compound, space group, system, functional, remark, result
Ga5Al2As5Sb2, Cm, "neutral missing antimony atom (VSb) (next to 4 Ga), 42-atom supercell, referenced to the pure elements", MACE-MPA-0 (machine-learned potential), doubtful, formation enthalpy 1.74 eV
HfTaS2Te2, P3m1, "neutral missing tellurium atom (VTe) (next to 3 Ta), 24-atom supercell, referenced to the pure elements", r2SCAN+rVV10, -, formation enthalpy 1.66 eV
PtPdAg14, Amm2, "neutral Ag vacancy (site 5 of 7), 32-atom cell, from the pure elements", SevenNet-l3i5 (machine-learned potential), -, formation enthalpy 1.10 eV
Pb2CdSnTe4 (11-20), R3m, film thickness 8.9 Å, HISS, -, computed direct band gap 1.361 eV
Ru4Rh, P-3m1, "(0001) surface, 21.3 Å film", WC, -, DOS near EF (about ±0.2 eV) 1.100 states/eV per atom
CaPd2InGa, -, "(100)-oriented slab, about 9 Å thick, orientation given in the ordered crystal's axes, with tin in place of the outermost gallium", N12, -, DOS near EF (about ±0.2 eV) 0.584 states/eV per atom
Sc6Te3SeS2, C2/m, -, DFT (r2SCAN), -, a-axis lattice constant 6.787 Å; lattice parameter b 11.77 Å; unit cell dimension c 6.930 Å
BeZnTe2, P3m1, -, MACE-MPA-0 (machine-learned potential), -, shear modulus (VRH average) 26.42 GPa; Young's modulus E in the Hill approximation 68.24 GPa; c11 92.08 GPa; c12 42.01 GPa; c13 26.77 GPa; c33 115.5 GPa
PtCu6, I4/mmm, -, MEAM (force field), doubtful: it relaxed to a cell whose proportions differ from the given one's by over 8%, lowest ω_opt(Γ) (< 0 if imaginary) 65.83 cm-1
Ti6PtNiSi8, Pm, "neutral missing titanium atom (VTi) (site 2 of 6), 32-atom simulation cell", hybrid DFT (HSE06), -, DOS near EF (about ±0.4 eV) 0.407 states/eV per atom
ScCl2Br, C2/m, -, HSE06+BSE, -, EB of the lowest-lying direct exciton 1.284 eV; lowest bright exciton energy 3.677 eV; refractive index at 589 nm including excitonic effects 2.141
δ-Pd2Al3, -, -, DFT-LDA, doubtful: it includes the strain energy of another functional's geometry, ΔHf -0.82 eV/atom
ordered Hg0.2Zn0.8Se0.4Te0.6, Cm, "neutral hydrogen interstitial defect (H_i), 30-atom supercell, referenced to the pure elements", DFT (r2SCAN), -, formation enthalpy 1.58 eV
Ta4Mo5 (110), I4/mmm, film thickness 13.6 Å, DFT (PBEsol), -, computed energy gap 0.00 eV
SrNb5O8, P4/m, "neutral O vacancy (site 1 of 2), 28-atom cell, from the pure elements", DFT (r2SCAN), -, formation enthalpy 6.58 eV
PtNiCu3, Imm2, -, PBEsol+SOC, -, DOS near EF (about ±0.2 eV) 0.743 states/eV per atom
thortveitite (Sc2Si2O7), C2/m, "Pb substituting for Si, 1 in 6", hybrid DFT (HSE06), -, computed widest DOS gap near the Fermi level EF 4.582 eV; computed gap between the highest occupied and lowest unoccupied levels 4.582 eV
Rh5Cu (110), C2/m, film thickness 10.2 Å, BEEF-vdW, -, DOS near EF (about ±0.2 eV) 1.746 states/eV per atom
Al2Se3, Cm, -, DFT (r2SCAN), -, orientationally averaged effective hole mass (harmonic average) 0.922 mₑ
Zr3Ga5, Cmcm, "mercury replacing gallium (HgGa) (site 1 of 3), substituted fraction x = 1/20", DFT (r2SCAN), -, DOS near EF (about ±0.4 eV) 0.367 states/eV per atom
Ti3TaN, Pm-3m, "neutral missing tantalum atom (VTa), 40-atom simulation cell", DFT (r2SCAN), -, DOS near EF (about ±0.4 eV) 0.672 states/eV per atom
Ba5BiSbO2, Cm, -, MACE-MPA-0 (machine-learned potential), -, volume 35.7 Å^3/atom
Ca4TeSF4, Cmmm, -, mBEEF, -, orientationally averaged effective hole mass (harmonic average) 0.738 mₑ; ΔE_mix vs. I4/mmm Ca2TeF2 and I4/mmm Ca2SF2 22.64 meV per atom
Ta4WC5 (001), I4/mmm, film thickness 11.0 Å, DFT (r2SCAN), doubtful, work function 3.43 eV
Sr2TeI2, C2/m, -, rev-vdW-DF2, -, volume 41.7 Å^3/atom
Ta2MoPd, P4/mmm, "(110) surface, 6.9 Å film", DFT (PBEsol), -, work function 4.71 eV
HfNi2Si2, I4/mmm, "lanthanum replacing hafnium (LaHf), substituted fraction x = 1/5", DFT (r2SCAN), -, energy of substitution 0.67 eV
ordered InAs0.2Sb0.8 (100), I-4, film thickness 5.1 Å, HISS+SOC, -, electron affinity 4.22 eV
NbRhPt3, Cmcm, -, DFT (r2SCAN), -, a-axis lattice constant 3.920 Å; lattice parameter b 20.03 Å; unit cell dimension c 3.889 Å; D_calc 16.99 g/cm3; mean NN distance 2.722 Å; shortest interatomic distance 2.689 Å
FeRhCo2 (100), I-4m2, film thickness 5.4 Å, DFT (r2SCAN), -, net spin moment 2.02 Bohr magnetons per atom
Mn2Pd4InSn, R-3m, "neutral missing indium atom (VIn), 32-atom simulation cell", DFT (PBEsol), -, DOS near EF (about ±0.4 eV) 0.507 states/eV per atom; spin polarization around the Fermi energy -15.64 %; maximum atom-resolved spin moment 4.045 μB
Ag4Zn2Sn2S2Te5I, P1, far pair, DFT (r2SCAN), -, a-axis lattice constant 8.765 Å; lattice parameter b 11.60 Å; unit cell dimension c 11.39 Å; minimum distance between the two iodine atoms 5.441 Å